{"formula": "second transition state in the aqueous cleavage of the Zr-N bond of Zr(OH)3-NHZr(OH)3 (a cluster model of the oxidised surface of a nitride of Zr) by H2O2 (keeping its O-O bond)", "case": "3 further explicit waters, etchant at 1 mol/L, a path on which the metal first binds the new group; at this point: H transfer", "xc": "B3LYP-D4/C-PCM", "length of the Zr–N bond to the leaving group [Å]": 2.322, "absolute value of the imaginary frequency [cm^-1]": 550}
{"formula": "gas-phase reaction Zr(N(CH3)2)4 + AlH3 → ZrH(N(CH3)2)3 + AlH2(N(CH3)2)", "xc": "ωB97X-D3(BJ)", "Zr–N bond distance (reacting bond, first reactant) [Å]": 2.05, "BO_Mayer(Zr–N) of the reacting bond in reactant 1": 0.90, "net charge on the Zr atom in reactant 1 by Hirshfeld partitioning [e]": 0.67, "separation between the Al and H atoms of the second reactant's reacting bond [Å]": 1.59, "MBO of the reacting Al–H bond in reactant 2": 0.95, "Hirshfeld charge at the Al center of the second reactant [e]": 0.49}